We ran r2SCAN+rVV10 on the etch step NF3(g) → F (on 1 Ru) + NF2 (on 1 Ru) (NF3 breaking its N-F bond) on bare RuO2(110) surface (1.18 nm² cell) (remark: r2SCAN+rVV10's magnetism here may be an artefact) and found that its QTAIM charge of the reacting Ru atom in the transition state is 1.78 e, its QTAIM charge of the reacting N atom in the transition state is 0.67 e and its QTAIM charge of the reacting F atom in the transition state is -0.37 e.